Calculated properties

A Zn atom (neighbours O at 1.85, 1.91, 1.96 and 2.16 Å; nearest metal Zn at 2.75 Å; 2.4 Å from the defect) at an O vacancy (charge +2; the missing O was bonded to 1 In, 1 Ga and 1 Zn; nearest metals In at 2.1 Å, Ga at 2.3 Å, Zn at 2.4 Å, In at 3.0 Å and In at 3.4 Å) in InGaZnO₄ in the amorphous phase was studied in r2SCAN ΔSCF (remark: not checked against measurements; a learned potential made the glass; without the cell's charged background, about 0.2 eV higher per unit of positive charge), where its Zn 2p chemical shift in binding energy, referenced to the average of all Zn sites in the defect-free film equals 0.09 eV.